Compound & Symmetry & System & Theory & Remark & Result \\
\hline
monoclinic HfO₂ & No. 14 & Agᵢ defect, net magnetization 0 μB (q = +3), 1 μB (q = +2) & hybrid DFT (HSE06) & - & generalised configuration coordinate offset ΔQ between the +3 and +2 charge states 2.07 amu^½ Å; maximum atomic displacement between charge states +3 and +2 0.12 Å \\
β-Si3N4 & P63/m & P on Si's site next to interstitial H, net spin 0 μB at charge +2 and 1 μB at charge +1, in a metastable form at charge +2 & hybrid DFT (HSE06) & it has rearranged away from the named sites; one charge is never the lowest (negative U); the pair isn't bound at some charges & generalised configuration coordinate offset ΔQ between the +2 and +1 charge states 1.90 amu^½ Å; maximum atomic displacement between charge states +2 and +1 1.16 Å \\
α-quartz SiO₂ & - & Ge_Si defect, net magnetization 0 μB (q = 0), 1 μB (q = -1) & DFT (r2SCAN) & the same atoms are lower as another defect & generalised configuration coordinate offset ΔQ between the 0 and -1 charge states 5.44 amu^½ Å; maximum atomic displacement between charge states 0 and -1 0.74 Å \\
Si & - & In_Si–v_Si pair, net magnetization 1 μB (q = 0), 2 μB (q = -1) & DD-r2SCAN & it has rearranged away from the named sites; the spin is unsure & generalised configuration coordinate offset ΔQ between the 0 and -1 charge states 0.66 amu^½ Å; maximum atomic displacement between charge states 0 and -1 0.03 Å \\
GaN & - & Sb_N defect, net magnetization 2 μB (q = +2), 1 μB (q = +1) & DD-r2SCAN & the spin is unsure & generalised configuration coordinate offset ΔQ between the +2 and +1 charge states 1.79 amu^½ Å; maximum atomic displacement between charge states +2 and +1 0.10 Å \\
4H-SiC & No. 186 & Pt_Si defect, at a hexagonal (h) Si lattice site, total spin moment 1 μB in the +1 charge state and 2 μB in the 0 charge state & hybrid DFT (HSE06) & the spin is unsure & generalised configuration coordinate offset ΔQ between the +1 and 0 charge states 0.82 amu^½ Å; maximum atomic displacement between charge states +1 and 0 0.08 Å \\